Computed values

crystal; symmetry; case; functional; remark; result
orthorhombic MgZn6Ga2 (010) surface; Immm, #71; film thickness 3.7 Å; HSE06; -; work function 3.83 eV
hexagonal Ba3RuN3 (0001) surface; P63/m, #176; film thickness 10.9 Å; LDA; doubtful: the gap is so narrow that the bands may be crossed or inverted; calculated band gap 0.06 eV
chalcopyrite zinc germanium arsenide; -; iridium on the zinc site, 1/8 substitution; r²SCAN; doubtful; substitution energy 1.45 eV
La3RhAg2In3; P31m; Zn substituting for In, 1 in 9; PET-OMAD-S (machine-learned potential); -; substitution energy 0.57 eV